Calculations on cubic ordered GaP0.25As0.75 [P-43m, No. 215] (on the lattice of In4PAs3) with PET-OMat-S (machine-learned potential) (remark: without LO-TO splitting) yield a maximum zone-center phonon frequency (no LO-TO splitting) of 233 cm^-1.
With PBEsol, we obtain for HfNb [Pm-3m] a ρ_calc of 11.76 g cm⁻³, an average nearest-neighbour interatomic distance of 2.920 Å, a lattice parameter along the a axis of 3.372 Å and a min. NN distance for Nb of 2.920 Å.
Calculations on CsTlAs2F12 [P-1] with WC yield an electron band mass of 1.10 m_0.
With r2SCAN, we obtain for rhombohedral ordered Sn0.5Ge0.5Pb6 [R3m, No. 160] a D(E) averaged from about 0.4 eV below to about 0.4 eV above EF of 0.260 states/eV per atom.
With HSE06, we obtain for tetragonal BiCl2PrSe2 [P4mm, No. 99] a computed band gap of 2.32 eV.
Calculations on tetragonal strontium ruthenium bismuth oxide (Sr2RuBiO6) [P4/mmm, No. 123] with SevenNet-l3i5 (machine-learned potential) yield a lowest optical phonon frequency at Γ (imaginary shown as negative) of -177.0 cm^-1.
With SevenNet-0+D3(BJ) (machine-learned potential), we obtain for HgZn2O3 [R3] (+3.6% biaxial strain in the (0001) plane, other dimensions held) an E(ε) − E(0) of 24.21 meV per atom and a mean biaxial stress (tension positive) of 7.298 GPa.
Calculations on cubic Cs3Sb (+2.4% biaxial strain in the (110) plane, other dimensions held) with PET-OMAD-S (machine-learned potential) yield an E(ε) − E(0) of 3.219 meV per atom and a mean biaxial stress (tension positive) of 0.576 GPa.